Task: estimate the an independent-particle absorption spectrum (r²SCAN+rVV10, shifted to HSE06's gap) result for rhombohedral boron subarsenide (B6As) [R-3m].
Answer: calculated offset of the absorption edge above Eg 1.00 eV, Δn at 589 nm 0.097 and refractive index at a wavelength of 589 nm 2.78

Q: What does r²SCAN+rVV10 give for orthorhombic AlBa3As3(100) surface [Cmce]?
A: The surface energy is 0.50 J/m².